Simulation summary

Q: What does DFT (LDA) give for Pt2CoW (space group I4/mmm)?
A: The density of states within about 0.2 eV of the Fermi level is 1.193 states/eV per atom, the mean Fermi velocity is 2.465 10⁵ m/s, the spin polarisation near the Fermi level is -33.62 % and the largest spin moment on one atom is 0.481 μB.

Q: What does DFT-PBEsol give for a (001)-oriented film of InPtSr (around 14 Å in thickness, indices relative to the ordered structure's axes, outermost Pt exchanged for Au)?
A: The density of states within about 0.2 eV of the Fermi level is 0.566 states/eV per atom.

Q: What does optB88-vdW give for the Ga3RhSc2(10-10) surface (space group P63/mmc) (13.6-Å-thick slab)?
A: The density of states within about 0.2 eV of the Fermi level is 0.568 states/eV per atom.

Q: What does DFT-r2SCAN give for the Zn4Ag(001) surface (space group C2/m) (11.6-Å-thick slab)?
A: The density of states within about 0.2 eV of the Fermi level is 0.251 states/eV per atom.

Q: What does HSEsol give for the Sn2Ni4Ca(101) surface (space group I4/mcm) (13.6-Å-thick slab)?
A: The density of states within about 0.2 eV of the Fermi level is 0.378 states/eV per atom.

Task: estimate the DFT-PBEsol result for the AlGa2Ru3(100) surface (space group Cmmm) (8.4-Å-thick slab).
Answer: density of states within about 0.2 eV of the Fermi level 1.010 states/eV per atom

Task: estimate the DFT-HSE06 result for the (100) surface of VCr8 (space group I4/mmm) (8.5 Å film) (remark: doubtful: a missing or small moment may come from starting with too little spin, or none).
Answer: density of states within about 0.2 eV of the Fermi level 0.569 states/eV per atom

Q: What does DFT-r2SCAN give for the In2ScY2(100) surface (space group P4/mbm) (15.6-Å-thick slab)?
A: The density of states within about 0.2 eV of the Fermi level is 0.923 states/eV per atom.